First-principles data

CH$_3$CH(CH$_3$)OH* dissociating to CH$_3$CH(CH$_2$)OH* + H* on Ru(0001) at 1.9 chd/nm², 1.59 nm² cell, chd: 1,3-cyclohexadiene / harmonic transition-state theory on RPBE//rev-vdW-DF2 (remark: any barrier to entering the layer is left out; may be too fast, as any rise to the separated fragments isn't counted) / log10(s$_r$) at 300 °C, with s$_r$ the reactive sticking coefficient without blocking by the layer: -15.6
Si_Al defect near the interface between amorphous Al$_2$O$_3$ and the amorphous InGaZn$_4$O$_7$ beneath it, 2.0 Å into the amorphous Al2O3 from interface 1, at a site bonded to 4 O, Fermi level at the VBM of amorphous InGaZn4O7, against Si and fcc Al / HISS (remark: one site in one model; not converged with the cell's size; a hybrid's energy for a metal is a doubtful reference; not checked against measurements) / formation energy, charge state +1: -2.32 eV
monoclinic ZrO$_2$ [P2$_1$/c, #14], point defect Rh$_\text{Zr}$, charge +2, spin 3/2, about C1 symmetry, nucleus: Zr with 7 O at 2.03 to 2.29 Å, 3.8 Å from the atom with the most spin / HSE06 (remark: hardly checked against measurements for such a metal; a lower, rearranged state exists; the isotropic part is numerically unsure by about 3 MHz; the isotropic part lacks core polarization) / ⁹¹Zr isotropic hyperfine coupling constant: 3.29 MHz
bare TiO$_2$-terminated tetragonal SrTiO$_3$(001) after adsorption of 5.0 HF per nm², removal of one surface atom as H2O(g), 1.21 nm² cell / rev-vdW-DF2//r2SCAN+rVV10 (remark: not checked against measurements; a rebuilt layer, which a real surface needn't reach; an upper bound) / removal energy at the easiest site found, with any ligands taken from the surface: 1.23 eV